Formula; Space group; Theory; Result
AuBrF6; P21; r²SCAN+rVV10; "minimum Br–F interatomic distance 1.76 Å; minimum Au–F interatomic distance 1.91 Å"
CaB4O6F2; P-1; DFT (r2SCAN); "minimum B–O interatomic distance 1.35 Å; minimum B–F interatomic distance 1.46 Å; minimum Ca–F interatomic distance 2.24 Å"
Al2CS; I-42d; DFT (r2SCAN); "minimum Al–C interatomic distance 1.95 Å; minimum Al–S interatomic distance 2.38 Å"
CaHPO4·2H2O; Cc; r²SCAN+rVV10; "minimum H–O interatomic distance 0.97 Å; minimum P–O interatomic distance 1.52 Å; minimum Ca–O interatomic distance 2.33 Å"
Ti3HfN4; Cmmm; DFT (r2SCAN); "minimum Ti–N interatomic distance 2.13 Å; minimum Hf–N interatomic distance 2.19 Å"
NaRb2P; P63/mmc; r²SCAN+rVV10; "minimum Na–P interatomic distance 3.05 Å; minimum Rb–Na interatomic distance 3.53 Å"
ScP3O9; Cc; DFT (r2SCAN); "minimum P–O interatomic distance 1.48 Å; minimum Sc–O interatomic distance 2.07 Å"
Sn2IrEu; Cmcm; DFT (r2SCAN); "minimum Ir–Sn interatomic distance 2.74 Å; minimum Eu–Ir interatomic distance 3.11 Å"
GaNaSi2O6; C2/c; DFT (r2SCAN); "minimum Si–O interatomic distance 1.60 Å; minimum Ga–O interatomic distance 1.92 Å; minimum Na–O interatomic distance 2.37 Å"
Ni2MgO3; Immm; r²SCAN+U; "minimum Mg–O interatomic distance 2.09 Å; minimum Ni–O interatomic distance 2.09 Å"
IrCoLaO6; P312; r²SCAN+U; "minimum Co–O interatomic distance 1.90 Å; minimum Ir–O interatomic distance 1.93 Å; minimum La–O interatomic distance 2.43 Å"
ZrSe2O6; P21/c; DFT (r2SCAN); "minimum Se–O interatomic distance 1.69 Å; minimum Zr–O interatomic distance 2.06 Å"
Ag3PSe4; I-42m; r²SCAN+rVV10; "minimum P–Se interatomic distance 2.23 Å; minimum Ag–Se interatomic distance 2.61 Å"
Sr2TaN3; C2/c; DFT (r2SCAN); "minimum Ta–N interatomic distance 1.90 Å; minimum Sr–N interatomic distance 2.59 Å"
AgCa3O4; Pm-3m; DFT (r2SCAN); "minimum Ag–O interatomic distance 2.37 Å; minimum Ca–O interatomic distance 2.37 Å"
TaSr3O6; P21/c; DFT (r2SCAN); "minimum Ta–O interatomic distance 1.98 Å; minimum Sr–O interatomic distance 2.43 Å"
Sc2(TeO3)3; P21/c; DFT (r2SCAN); "minimum Te–O interatomic distance 1.87 Å; minimum Sc–O interatomic distance 2.03 Å"
Li3OBr antiperovskite; -; DFT (r2SCAN); "minimum Li–O interatomic distance 1.98 Å; minimum Li–Br interatomic distance 2.80 Å"
Ba3Ta2VO9; P-3m1; r²SCAN+U; "minimum Ta–O interatomic distance 1.93 Å; minimum V–O interatomic distance 2.13 Å; minimum Ba–O interatomic distance 2.88 Å"
BiLuO3; R3c; DFT (r2SCAN); "minimum Lu–O interatomic distance 2.17 Å; minimum Bi–O interatomic distance 2.24 Å"
SrTe3O8; P42/m; DFT (r2SCAN); "minimum Te–O interatomic distance 1.93 Å; minimum Sr–O interatomic distance 2.53 Å"
La2Cu2O5; C2/m; DFT (r2SCAN); "minimum Cu–O interatomic distance 1.87 Å; minimum La–O interatomic distance 2.39 Å"
ScNaAs2O7; C2; DFT (r2SCAN); "minimum As–O interatomic distance 1.66 Å; minimum Sc–O interatomic distance 2.07 Å; minimum Na–O interatomic distance 2.27 Å"
BiAgS2; R-3m; DFT (r2SCAN); "minimum Ag–S interatomic distance 2.79 Å; minimum Bi–S interatomic distance 2.84 Å"
CrGdTeO6; P-31c; r²SCAN+U; "minimum Te–O interatomic distance 1.93 Å; minimum Cr–O interatomic distance 1.99 Å; minimum Gd–O interatomic distance 2.34 Å"
ZnCaBaP2; Cmc21; r²SCAN+rVV10; "minimum Zn–P interatomic distance 2.46 Å; minimum Ca–P interatomic distance 2.83 Å; minimum Ba–P interatomic distance 3.18 Å"
TaSmNaKO5; P4/nmm; DFT (r2SCAN); "minimum Ta–O interatomic distance 1.84 Å; minimum Na–O interatomic distance 2.27 Å; minimum Sm–O interatomic distance 2.45 Å; minimum K–O interatomic distance 2.86 Å"
SmNaTe2; R-3m; r²SCAN+rVV10; "minimum Sm–Te interatomic distance 3.14 Å; minimum Na–Te interatomic distance 3.22 Å"
Tm2Ba3O5Cl2; I4/mmm; DFT (r2SCAN); "minimum Tm–O interatomic distance 2.08 Å; minimum Ba–O interatomic distance 2.73 Å; minimum Tm–Cl interatomic distance 2.98 Å"
marcasite-type RuN2; -; DFT (r2SCAN); "N–N nearest-neighbor distance 1.33 Å; minimum Ru–N interatomic distance 2.06 Å"
ThOSe; P4/nmm; DFT (r2SCAN); "minimum Th–O interatomic distance 2.42 Å; minimum Th–Se interatomic distance 3.11 Å"
OsMg2H6; Fm-3m; DFT (r2SCAN); "minimum Os–H interatomic distance 1.68 Å; minimum Mg–H interatomic distance 2.35 Å"